purple plague (AuAl₂) (Fm-3m, cubic), dilute S impurity by r2SCAN meta-GGA (remark: it replaces Au) => strongest solute–vacancy binding energy among neighboring sites 0.83 eV
A15 AlMo₃ (Pm-3n, cubic), dilute Se impurity by r2SCAN meta-GGA (remark: it replaces Al) => strongest solute–vacancy binding energy among neighboring sites 0.94 eV